Computed values

| Compound | Space group | System | Functional | Remark | Defect formation energy [eV] |
|---|---|---|---|---|---|
| Pt₂PdAu₉ | P4/mmm, No. 123 | neutral Au-site vacancy (VAu) (site 1 of 4), 24-site supercell, all Δμ = 0 relative to the elemental phases | TM | doubtful: it includes the strain energy of another functional's geometry | 1.5 |
| In4NP2As | Pm | neutral In vacancy (site 1 of 4), 32-atom cell, from the pure elements | r2SCAN meta-GGA | - | 3.4 |
| ScAl₂N₃ | Cm, No. 8 | neutral antisite Al on the Sc sublattice (AlSc) (site 2 of 2), 36-site supercell, all Δμ = 0 relative to the elemental phases | SevenNet-l3i5+D3(BJ) (machine-learned potential) | - | 0.1 |
| BaPd6Ge4 | P-6m2 | neutral Ge vacancy (10-fold site), 33-atom cell, from the pure elements | r2SCAN+SOC | doubtful: it includes the strain energy of another functional's geometry | 1.1 |